DFT results

compound, space group, system, method, remark, result
NiGe, Pnma, "cleavage on the (001) plane, MnP-type structure, axes b < a < c, cut between atomic planes 1.00 Å apart, with Ge outermost on both sides", PBEsol on rescaled r²SCAN geometries, not checked against measurements, "relaxed work of separation (both faces together, in the 1×1 cell) 3.34 J/m²; rigid work of separation (both faces together, unrelaxed) 3.53 J/m²; peak traction (in rigid separation, estimated at r2SCAN's peak opening) 22.7 GPa"
Mo, Im-3m, "cleavage through a sheet of Pt on Mo sites in the (100) plane, 2.52 Pt per nm² or 1 per 4 primitive cells of the plane, neutral cell, cut between atomic planes 1.58 Å apart", r²SCAN+rVV10 on r²SCAN geometries, not checked against measurements; r2SCAN probably overstates the clean faces' magnetism, relaxed work of separation (both faces together) 6.59 J/m²
TiSi2, P6222, "cleavage on the (0001) plane, C40 structure, cut between atomic planes 2.19 Å apart, with Ti and Si outermost on both sides", r²SCAN, not checked against measurements, "relaxed work of separation (both faces together, in the 1×1 cell) 3.74 J/m²; rigid work of separation (both faces together, unrelaxed) 3.81 J/m²; peak traction (in rigid separation) 31.9 GPa; opening at the peak traction 0.49 Å; rigid work of separation per broken bond 0.76 eV"
MgO, No. 225, "decohesion between adjacent (111) planes, with a stepped cut in a cell of 5.93 × 5.93 Å at 60°", HSE06 on r²SCAN geometries, not checked against measurements; may depend on the slab's thickness, "relaxed work of separation (both faces together, for the lowest structure found in r2SCAN) 4.85 J/m²"
TaAl3, No. 139, "decohesion between adjacent (101) planes, D022 structure, cut between atomic planes 0.87 Å apart, with Al outermost on both sides", PBEsol on rescaled r²SCAN geometries, not checked against measurements; may be of another magnetic state, "relaxed work of separation (both faces together, in the 1×1 cell) 4.62 J/m²; rigid work of separation (both faces together, unrelaxed) 4.70 J/m²; peak traction (in rigid separation, estimated at r2SCAN's peak opening) 26.7 GPa"
Ti2AlN, No. 194, "decohesion between adjacent (0001) planes, MAX-phase structure, cut between atomic planes 2.24 Å apart, with Ti outermost on one side and Al on the other", r²SCAN, not checked against measurements; r2SCAN probably overstates the clean faces' magnetism, "relaxed work of separation (both faces together, in the 1×1 cell) 4.69 J/m²; rigid work of separation (both faces together, unrelaxed) 4.70 J/m²; peak traction (in rigid separation) 29.0 GPa; opening at the peak traction 0.7 Å; rigid work of separation per broken bond 0.75 eV"
ZrS2, No. 164, "decohesion between adjacent (10-10) planes, 1T polytype, cut between atomic planes 1.06 Å apart, with S outermost on both sides", optB88-vdW on rescaled r²SCAN+rVV10 geometries, not checked against measurements, "relaxed work of separation (both faces together, in the 1×1 cell) 1.538 J/m²; rigid work of separation (both faces together, unrelaxed) 2.03 J/m²; peak traction (in rigid separation, estimated at r2SCAN+rVV10's peak opening) 13.6 GPa"
Ir, No. 225, "decohesion at a (111) layer of lithium atoms substituting for iridium, 3.91 Li per nm² or 1 per 4 primitive cells of the plane, neutral cell, cut between atomic planes 2.22 Å apart", r²SCAN+rVV10 on r²SCAN geometries, not checked against measurements, relaxed work of separation (both faces together) 5.82 J/m²
Cu, No. 225, "decohesion at a (111) layer of tin atoms substituting for copper, 18.09 Sn per nm² or 1 per primitive cell of the plane, neutral cell, cut between atomic planes 2.06 Å apart", PBEsol on rescaled r²SCAN geometries, not checked against measurements, relaxed work of separation (both faces together) 1.486 J/m²